[GGA-PBEsol] Al3 Sc1 in Pm-3m, cubic, W randomly substituted for Al, 2.9 per 100 lattice sites, or 4% of the Al sites: typical dNN(W–W) = 5.10 Å, typical distance d(W–Sc) to the closest Sc atom = 2.88 Å, typical distance d(W–Al) to the closest Al atom = 2.77 Å, typical dNN(Sc–Sc) = 4.05 Å, typical distance d(Sc–Al) to the closest Al atom = 2.86 Å, typical dNN(Al–Al) = 2.86 Å